DFT results

ZrO2: monoclinic ZrO2 with 2 Al and 1 Cl added, and 2 Zr removed, in charge state −1, structure f5b8b3 by PBEsol => energy relative to the starting structure -0.47 eV